First-principles data

Within r2SCAN, PbGa<sub>2</sub>O<sub>4</sub> (No. 40) is found to have a magnetic moment of 0.00 μB per atom.
Within HSE06 + SOC, the In<sub>0.125</sub>Al<sub>0.5625</sub>Ga<sub>0.3125</sub>P–AlAs heterointerface on GaAs(001) is found to have an electron barrier from the first layer into the second of 0.175 eV, a hole barrier from the first layer into the second of -0.119 eV, a calculated first layer's gap of 1.92 eV and a calculated second layer's gap of 1.97 eV.
Within r2SCAN+rVV10 with HSE06 band edges, I-42d CuAlSe2(110) on F-43m LuNiSb(110) is found to have a valence offset (film less substrate) of -1.11 eV and a conduction offset (film less substrate) of 0.853 eV.
Within r2SCAN with HSE06 band edges, BeTe(110) with an Ag overlayer (remark: this method failed a lab check: a barrier's change between two contacts on one III–V crystal; this method failed a lab check: a barrier's change between two nitrides or other such compounds on Si or Ge) is found to have an electron barrier of 1.88 eV and a hole barrier of 0.527 eV.
Within r2SCAN+rVV10, CuBSe<sub>2</sub>(110) with an Al(111) overlayer is found to have a shortest distance across of 2.24 Å and an interface dipole of -0.571 eV.
P-62m Pd2Si(10-10) on Pm-3m TbZn(110) was studied in r2SCAN+rVV10, where its work of separation equals 3.07 J/m², its shortest distance across equals 2.51 Å and its contact potential equals 1.05 eV.
Within r2SCAN, Zr<sub>3</sub>TiN (No. 11) is found to have a shear modulus of 54 GPa and a Young's modulus of 141 GPa.
the TiSi<sub>2</sub>(010) [Cmcm]/In<sub>4</sub>Se<sub>3</sub>(100) interface, lattice match 2 was studied in r2SCAN+rVV10 with HSE06 band edges (remark: this method failed a lab check: a barrier's change between two metals on one substrate), where its electron barrier equals 0.171 eV and its hole barrier equals 0.452 eV.